Computed values

Formula, Case, Method, Remark, "E_B(Zn 2p) − ⟨E_B(Zn 2p, defect-free film)⟩ [eV]"
amorphous InGaZnO4, "Zn atom (neighbours O at 1.95, 1.99, 2.05 and 2.13 Å; H at 1.69 Å; nearest metal Ga at 2.89 Å; 1.69 Å from the defect) at interstitial H (charge -1; as H on metal; nearest metals Zn at 1.7 Å, In at 1.8 Å, Ga at 2.9 Å, Zn at 3.0 Å and In at 3.2 Å)", r2SCAN ΔSCF, "not checked against measurements; a learned potential made the glass; usually not the lowest form at this charge; includes a lasting rearrangement of the glass; without the cell's charged background, about 0.2 eV higher per unit of positive charge", -0.48